Calculated properties

Ta<sub>2</sub>InAl (#119), fixed Zr<sub>2</sub>InAl cell by DFT-r2SCAN => average nearest-neighbour interatomic distance 2.947 angstrom, mean Ta-site bond distance (CN = 12) 3.116 angstrom
Rb<sub>2</sub>AuH (#166), fixed Cs<sub>2</sub>AuH cell by DFT-HSE06 => average nearest-neighbour interatomic distance 3.403 angstrom, mean Rb-site bond distance (CN = 6) 3.475 angstrom